Computed values

formula  symmetry  functional  remark  result
AuCu₅AgIn₂  No. 8  PET-OMat-S (machine-learned potential)  -  G_H 26.65 GPa; Young's modulus (Voigt–Reuss–Hill average) 73.79 GPa; Γ-point frequency of the computational cell's topmost phonon branch 180.0 cm-1; AuAg₆In₂–AuCu₆In₂ mixing energy (C2/m endmembers as reference) 25.29 meV/atom; polycrystalline Poisson's ratio ν (Hill average) 0.385; polycrystalline P-wave velocity 3.730 km s⁻¹
CaPd2In7  I4/mmm  PET-OMat-S (machine-learned potential)  -  G_H 23.47 GPa; Young's modulus (Voigt–Reuss–Hill average) 61.52 GPa; C11 89.80 GPa; C12 28.88 GPa; C13 41.44 GPa; C33 85.07 GPa
Ag2Au6Al  Immm  EAM (force field)  -  G_H 30.32 GPa; Young's modulus (Voigt–Reuss–Hill average) 84.94 GPa; Γ-point frequency of the computational cell's topmost phonon branch 226.5 cm-1; polycrystalline Poisson's ratio ν (Hill average) 0.401; polycrystalline P-wave velocity 3.426 km s⁻¹; transverse wave speed c_T in a polycrystalline solid 1.393 km s⁻¹
Ta₆W₅Ru  No. 71  MACE-MPA-0 (machine-learned potential)  -  G_H 114.5 GPa; Young's modulus (Voigt–Reuss–Hill average) 305.6 GPa; polycrystalline Poisson's ratio ν (Hill average) 0.335; polycrystalline P-wave velocity 5.174 km s⁻¹; transverse wave speed c_T in a polycrystalline solid 2.577 km s⁻¹; elastic Debye temperature θ_D 335.4 K
ZrHfO4  I41/a  r2SCAN meta-GGA  -  G_H 68.57 GPa; Young's modulus (Voigt–Reuss–Hill average) 184.3 GPa; C11 493.4 GPa; C12 136.8 GPa; C13 66.08 GPa; C33 313.5 GPa
Fe₄Pt₅  No. 139  MACE-MPA-0 (machine-learned potential)  -  G_H 89.02 GPa; Young's modulus (Voigt–Reuss–Hill average) 233.8 GPa; C11 334.1 GPa; C12 117.9 GPa; C13 171.6 GPa; C33 286.7 GPa
ordered Zn₂.₅Cd₀.₅BeS₂Te₂  No. 8  PET-OMAD-S+D3(BJ) (machine-learned potential)  -  G_H 27.77 GPa; Young's modulus (Voigt–Reuss–Hill average) 72.86 GPa; Γ-point frequency of the computational cell's topmost phonon branch 559.3 cm-1; Cd₃BeS₂Te₂–Zn₃BeS₂Te₂ mixing energy (Pm endmembers as reference) -0.388 meV/atom; polycrystalline Poisson's ratio ν (Hill average) 0.312; polycrystalline P-wave velocity 4.426 km s⁻¹
KHBr₂  No. 140  vdW-DF3-opt2  -  G_H 8.50 GPa; Young's modulus (Voigt–Reuss–Hill average) 21.63 GPa; C11 32.03 GPa; C12 16.08 GPa; C13 8.73 GPa; C33 19.49 GPa
A15 Mo₃Pt  No. 223  EAM (force field)  -  G_H 106.0 GPa; Young's modulus (Voigt–Reuss–Hill average) 279.9 GPa; C11 441.7 GPa; C12 169.4 GPa; C44 89.58 GPa; polycrystalline Poisson's ratio ν (Hill average) 0.321
CoAg3Ti3Al  C222  MACE-MPA-0 (machine-learned potential)  doubtful: it relaxed to a cell whose proportions differ from the given one's by over 8%  G_H 35.46 GPa; Young's modulus (Voigt–Reuss–Hill average) 97.39 GPa; Γ-point frequency of the computational cell's topmost phonon branch 271.6 cm-1; CoAg₃Al₄–CoAg₃Ti₄ mixing energy (C222 endmembers as reference) -19.64 meV/atom; polycrystalline Poisson's ratio ν (Hill average) 0.373; polycrystalline P-wave velocity 4.952 km s⁻¹
Rb₂MgCl₂I₂  No. 139  SevenNet-l3i5+D3(BJ) (machine-learned potential)  -  G_H 9.11 GPa; Young's modulus (Voigt–Reuss–Hill average) 23.87 GPa; C11 37.38 GPa; C12 19.83 GPa; C13 9.91 GPa; C33 35.72 GPa
HfZr3Se8  R-3m  r2SCAN+D3(BJ)  -  G_H 17.45 GPa; Young's modulus (Voigt–Reuss–Hill average) 44.60 GPa; C11 117.8 GPa; C12 24.48 GPa; C13 9.24 GPa; C33 34.79 GPa
In₅AlAs₃PSb₂  No. 6  PET-OMAD-S (machine-learned potential)  -  G_H 24.20 GPa; Young's modulus (Voigt–Reuss–Hill average) 62.77 GPa; Γ-point frequency of the computational cell's topmost phonon branch 341.1 cm-1; In₅AlP₄Sb₂–In₅AlAs₄Sb₂ mixing energy (Pm endmembers as reference) 0.907 meV/atom; polycrystalline Poisson's ratio ν (Hill average) 0.297; empirically estimated Vickers hardness 3.654 GPa
Mg₂GaPN₄  No. 31  DFT (PBEsol)  -  G_H 82.48 GPa; Young's modulus (Voigt–Reuss–Hill average) 211.9 GPa; polycrystalline Poisson's ratio ν (Hill average) 0.284
K4Si2AsP3  Cm  MACE-MPA-0+D3(BJ) (machine-learned potential)  -  G_H 11.54 GPa; Young's modulus (Voigt–Reuss–Hill average) 30.99 GPa; Γ-point frequency of the computational cell's topmost phonon branch 433.4 cm-1; K₂SiP₂–K₂SiAs₂ mixing energy (Ibam endmembers as reference) 3.425 meV/atom; polycrystalline Poisson's ratio ν (Hill average) 0.343; polycrystalline P-wave velocity 4.520 km s⁻¹
Cs2MgCdAs2  P-4m2  r2SCAN meta-GGA  -  G_H 15.63 GPa; Young's modulus (Voigt–Reuss–Hill average) 37.83 GPa; C11 57.84 GPa; C12 9.07 GPa; C13 12.71 GPa; C33 24.63 GPa
CuNi5In2  Amm2  SevenNet-l3i5 (machine-learned potential)  -  G_H 37.30 GPa; Young's modulus (Voigt–Reuss–Hill average) 102.7 GPa; Γ-point frequency of the computational cell's topmost phonon branch 239.5 cm-1; Cu₃In–Ni₃In mixing energy (P63/mmc endmembers as reference) -7.583 meV/atom; polycrystalline Poisson's ratio ν (Hill average) 0.377; polycrystalline P-wave velocity 4.529 km s⁻¹
ZrCoBC  P4/nmm  SevenNet-0 (machine-learned potential)  -  G_H 68.18 GPa; Young's modulus (Voigt–Reuss–Hill average) 186.0 GPa; C11 315.4 GPa; C12 212.2 GPa; C13 159.1 GPa; C33 360.5 GPa
KInTe2  I-42d  SevenNet-0 (machine-learned potential)  doubtful: the cell is unstable against strain in DFT  G_H 6.07 GPa; Young's modulus (Voigt–Reuss–Hill average) 16.18 GPa; C11 30.03 GPa; C12 15.82 GPa; C13 11.99 GPa; C33 16.13 GPa
Sc2Pt5Ge  Pbam  PET-MAD-S 1.6 (machine-learned potential)  -  G_H 55.78 GPa; Young's modulus (Voigt–Reuss–Hill average) 150.0 GPa; polycrystalline Poisson's ratio ν (Hill average) 0.345
Mn₃Fe₂Pd₂Ni₃  No. 99  PET-OMat-S (machine-learned potential)  -  G_H 60.08 GPa; Young's modulus (Voigt–Reuss–Hill average) 159.1 GPa; C11 228.0 GPa; C12 70.82 GPa; C13 143.0 GPa; C33 202.3 GPa
Ag₄Cd₂SnPbTe₈  No. 38  SevenNet-l3i5 (machine-learned potential)  -  G_H 9.45 GPa; Young's modulus (Voigt–Reuss–Hill average) 25.81 GPa; Γ-point frequency of the computational cell's topmost phonon branch 161.5 cm-1; Ag₂CdSnTe₄–Ag₂CdPbTe₄ mixing energy (I-42m endmembers as reference) 1.777 meV/atom; polycrystalline Poisson's ratio ν (Hill average) 0.365; polycrystalline P-wave velocity 2.766 km s⁻¹
Fe₃RuZn₁₂  No. 38  PET-OMat-S (machine-learned potential)  not the ground state  G_H 53.92 GPa; Young's modulus (Voigt–Reuss–Hill average) 140.1 GPa; Γ-point frequency of the computational cell's topmost phonon branch 244.1 cm-1; RuZn₃–FeZn₃ mixing energy (I4/mmm endmembers as reference) -2.749 meV/atom; polycrystalline Poisson's ratio ν (Hill average) 0.299; polycrystalline P-wave velocity 4.830 km s⁻¹
FeRu₂B₃  No. 155  PET-OMat-S (machine-learned potential)  -  G_H 167.1 GPa; Young's modulus (Voigt–Reuss–Hill average) 420.9 GPa; Γ-point frequency of the computational cell's topmost phonon branch 635.1 cm-1; RuB–FeB mixing energy (P-6m2 endmembers as reference) 37.71 meV/atom; polycrystalline Poisson's ratio ν (Hill average) 0.259; polycrystalline P-wave velocity 7.813 km s⁻¹
NiPdAu₄Sn₈  No. 12  MACE-MPA-0 (machine-learned potential)  -  G_H 16.12 GPa; Young's modulus (Voigt–Reuss–Hill average) 45.06 GPa; Γ-point frequency of the computational cell's topmost phonon branch 195.0 cm-1; PdAu₂Sn₄–NiAu₂Sn₄ mixing energy (R-3m endmembers as reference) 1.314 meV/atom; polycrystalline Poisson's ratio ν (Hill average) 0.397; polycrystalline P-wave velocity 3.125 km s⁻¹
D022-TiNi₃  -  MEAM (force field)  -  G_H 80.74 GPa; Young's modulus (Voigt–Reuss–Hill average) 206.4 GPa; C11 242.0 GPa; C12 125.8 GPa; C13 101.2 GPa; C33 253.8 GPa
Hf2TaIr  P4/mmm  SevenNet-l3i5 (machine-learned potential)  doubtful: it relaxed to a cell whose proportions differ from the given one's by over 8%  G_H 24.79 GPa; Young's modulus (Voigt–Reuss–Hill average) 71.01 GPa; C11 197.7 GPa; C12 173.4 GPa; C13 165.5 GPa; C33 177.9 GPa
ordered IrRhZnAl₀.₂₅In₀.₇₅  No. 215  MACE-MPA-0 (machine-learned potential)  -  G_H 68.86 GPa; Young's modulus (Voigt–Reuss–Hill average) 182.1 GPa; C11 223.3 GPa; C12 144.0 GPa; C44 99.64 GPa; Γ-point frequency of the computational cell's topmost phonon branch 250.3 cm-1
ordered Zn₀.₇₅Hg₀.₂₅S₀.₇₅Te₀.₁₂₅Se₀.₁₂₅  No. 44  Stillinger-Weber (force field)  -  G_H 27.77 GPa; Young's modulus (Voigt–Reuss–Hill average) 74.26 GPa; Γ-point frequency of the computational cell's topmost phonon branch 434.4 cm-1; Zn₃HgS₃Se–Zn₃HgS₃Te mixing energy (Amm2 endmembers as reference) 3.380 meV/atom; polycrystalline Poisson's ratio ν (Hill average) 0.337; polycrystalline P-wave velocity 4.541 km s⁻¹
Mn₂Pd₁₂BiSb  No. 139  PET-OMat-S (machine-learned potential)  -  G_H 46.65 GPa; Young's modulus (Voigt–Reuss–Hill average) 125.7 GPa; Γ-point frequency of the computational cell's topmost phonon branch 202.5 cm-1; MnPd₆Bi–MnPd₆Sb mixing energy (P4/mmm endmembers as reference) 2.083 meV/atom; polycrystalline Poisson's ratio ν (Hill average) 0.348; polycrystalline P-wave velocity 4.248 km s⁻¹
Sc₄Zr  No. 87  PET-OMAD-S (machine-learned potential)  -  G_H 27.32 GPa; Young's modulus (Voigt–Reuss–Hill average) 70.80 GPa; C11 87.68 GPa; C12 38.88 GPa; C13 46.29 GPa; C33 82.12 GPa
ScInW₂O₈  No. 164  DFT-LDA  -  G_H 17.17 GPa; Young's modulus (Voigt–Reuss–Hill average) 45.96 GPa; C11 98.48 GPa; C12 53.09 GPa